Computed values

| Formula | Symmetry | System | Method | Result |
|---|---|---|---|---|
| ScPdSi | P-6m2 | (11-20) surface, 8.4 Å film | r2SCAN+SOC | surface energy per unit area 1.76 J m⁻² |
| MgInBr3 | Pnma | neutral Mg vacancy, 40-atom cell | DFT (r2SCAN) | calculated largest E_g near the Fermi energy 1.425 eV; calculated highest occupied to lowest unoccupied eigenvalue gap 1.425 eV |